With PBEsol, we obtain for the neutral Mo vacancy (V_Mo) (next to 3 S and 3 Te) in a sheet of Mo₃S₄Te₂ (cell size N_atoms = 27) a height between the outermost atoms of 3.654 Å, a mean outward shift of the defect site's first shell of neighbours of -0.043 Å and a largest shift of a host atom of 0.367 Å.

Calculations on a 2D form of monoclinic Mn₂PAsS₆ in Cm, No. 8 (1-layer slab) with LDA yield a largest spin moment on one atom of 1.947 μB.

With PBE+D3(BJ), we obtain for a 2D form of monoclinic SbTaSe₄ in Cm, No. 8 (3 monolayers) a work function of 5.4 eV.

With HSE06, we obtain for InYAl2N4 in P-42m a calculated widest gap near the Fermi level of 2.389 eV and a calculated gap between filled and empty levels of 2.389 eV.

Calculations on In2Ga6Te2SbSe5 in Cm (far pair) with PET-OMat-S+D3(BJ) (machine-learned potential) yield an interaction energy of the pair (negative for attraction) of 0.561 eV.

With PBE, we obtain for cubic Cr₃Si in Pm3̄n, No. 223 a density of states within about 0.4 eV of the Fermi level of 0.711 states/eV per atom.

With PBEsol, we obtain for the (0 1 0) face of monoclinic PdCdO₃ in Cc, No. 9 (slab thickness = 21.3 Å) a mean distance to the nearest neighbour of 1.961 Å, a distance between the film's outermost nuclei of 19.45 Å and a shortest distance between two atoms of 1.870 Å.

Calculations on trigonal ordered Cd₀.₅Hg₀.₅S in P3m1, No. 156 with PW91 yield a volume of 27 Å³ per atom.

With PBEsol, we obtain for the (0 0 1) face of orthorhombic ordered Sn₀.₅Ge₀.₅ in Pmma, No. 51 (12.3 Å thick hydrogen-passivated film) a work function of 4.5 eV.

Calculations on monoclinic AlNbN₂Br₂ in Pm, No. 6 with PBE+D3(BJ) yield a calculated smallest direct gap of 1.955 eV.

With rev-vdW-DF2, we obtain for Pt4SSe4Te3 in Pm a mean distance from Pt to its 6 nearest neighbours of 2.655 Å.

With PBEsol, we obtain for a La atom occupying a Zr lattice site (La_Zr) (4-fold site) in tetragonal HfZr₂TiO₈ in I4̄, No. 82 (substituted fraction x = 1/8) (remark: doubtful) a substitution energy of 2.9 eV.